Formula	System	Functional	Remark	Core-level C 1s binding-energy shift (relative to C bonded to 2 H and 2 C in gaseous Si(nPr)(OMe)3) [eV]	Initial-state part of the C 1s shift (relative to C bonded to 2 H and 2 C in gaseous Si(nPr)(OMe)3) [eV]	Final-state (screening) part of the C 1s shift (relative to C bonded to 2 H and 2 C in gaseous Si(nPr)(OMe)3) [eV]
α-cristobalite SiO2(101) surface with 4.9 single silanol groups per nm²	C atom (in C5H13O2Si; bonded to 2 H and 2 C) of the adsorbed product of the step O-H* + Si(nPr)(OMe)3 → O-Si(nPr)(OMe)2* + MeOH, adsorbed at a surface density of 0.61 × 10¹⁴ per cm²	r2SCAN ΔSCF on r2SCAN+rVV10 geometries	not checked against measurements; the product may have lower forms	-0.02	0.59	-0.61